Simulation summary

Mg₄Ag₃Ge(112̄0) surface (R3̄m), t_film = 9.3 Å | GGA-PBEsol | density of states within about 0.2 eV of the Fermi level 0.332 states/eV per atom
Mg4Pt5Al (P4/mmm), neutral Mg-on-Al antisite, 40-atom cell, from the pure elements | PET-OMat-S (machine-learned potential) | defect formation energy 0.35 eV
SiO₂ (Ama2), N_O (site 3 of 3), on 1 of 24 sublattice sites | GGA-PBEsol | calculated widest gap near the Fermi level 4.061 eV | calculated gap between filled and empty levels 0.731 eV [experiment: undoped SiO2 (amorphous, fused silica): band gap = 8.9 eV]
WCoPt₂ (I4/mmm), Hf_W, on 1 of 9 sublattice sites | r²SCAN (remark: doubtful) | substitution energy -3.08 eV
SbAsO3 (P21/c), sheet, 1 layer | HISS | electron affinity 1.34 eV
CaPbTi2O6 (Amm2), neutral Ti interstitial, 40-atom cell | GGA-PBEsol (remark: doubtful) | net spin moment of the cell 0.370 μB | largest spin moment on one atom 0.316 μB
SnSi₁₀C (Pm), neutral Si_C, 72-atom cell, chemical potentials of the pure elements | MACE-MPA-0 (machine-learned potential) | defect formation energy -1.66 eV
SrAgAl2Si (Imm2), (010) surface, 8.8 Å film | r²SCAN+SOC | density of states within about 0.2 eV of the Fermi level 0.308 states/eV per atom
MgLa₂Cu₂ (P4/mbm) | optPBE-vdW (remark: doubtful: it includes the strain energy of another functional's geometry) | energy of formation -0.23 eV per atom
Sc₃GaN₄(010) surface (C2/m), t_film = 7.8 Å | HSE | surface energy 2.77 J/m²
YCu₄Ga₆ (P6̄m2) | MACE-MPA-0 (machine-learned potential) | shear modulus (Hill average) 25.94 GPa | Young's modulus (Hill average) 70.56 GPa | elastic constant C11 109.0 GPa | elastic constant C12 74.19 GPa | elastic constant C13 65.24 GPa | elastic constant C33 130.4 GPa
ScGe2 (Cmcm), (001) surface, 5.7 Å film | r²SCAN+SOC | density of states within about 0.2 eV of the Fermi level 0.518 states/eV per atom
Fe5Al8 (I-43m), Zn substituting for Fe (13-fold site), 1 in 10 | WC (remark: doubtful: it includes the strain energy of another functional's geometry) | substitution energy 0.50 eV
Pd₂In₃(100) surface (P4/mbm), t_film = 7.3 Å | r²SCAN | surface energy 0.94 J/m²
TiNbMo (P3m1), (11-20) surface, 6.7 Å film | r²SCAN+D3(BJ)-ATM+SOC | work function 4.57 eV
Ta₄Ru(110) surface (I4/m), t_film = 15.3 Å | r²SCAN+D3(BJ)-ATM | density of states within about 0.2 eV of the Fermi level 0.884 states/eV per atom
RbNbS₃ (Cmc2₁) | GGA-PBEsol | lattice constant a 7.025 Å | lattice constant b 12.13 Å | lattice constant c 5.885 Å | density 3.636 g/cm³ | mean distance to the nearest neighbour 2.539 Å | shortest distance between two atoms 2.260 Å
PdAgZn2 (P4/mmm), Au substituting for Pd, 1 in 8 | HSE | density of states within about 0.4 eV of the Fermi level 0.270 states/eV per atom
Ba4AsP (P4/mmm), (101) surface, 4.4 Å film | r²SCAN | mean distance to the nearest neighbour 3.379 Å | distance between the film's outermost nuclei 2.680 Å | shortest distance between two atoms 3.344 Å
YHOS(010) surface (P2₁/m), t_film = 9.7 Å | optB86b-vdW | calculated band gap 2.77 eV
LaScZn₄ (F4̄3m), Ti_Sc, on 1 of 4 sublattice sites | GGA-PBEsol | lattice constant a 7.561 Å | mean distance from the doped site to its 16 nearest neighbours 3.150 Å | change in volume per atom -0.958 %
Pb₅SSe₄(001) surface (I4/m), t_film = 12.1 Å | GGA-PBEsol | electron affinity 3.52 eV
ScIrAl2 (Cmcm) | SevenNet-0 (machine-learned potential) | bulk modulus 108 GPa
Ba4SrCa3 (P4/mmm), neutral Ba vacancy, 32-atom cell | r²SCAN+D3(BJ) | density of states within about 0.4 eV of the Fermi level 1.540 states/eV per atom